[rev-vdW-DF2] the reaction H2O* → OH* + H* on Mo(110) precovered with 10.7 F per nm², 1.12 nm² cell (remark: not checked against measurements; the layer has a lower arrangement that the search missed): reaction energy (each species adsorbed separately) = -0.94 eV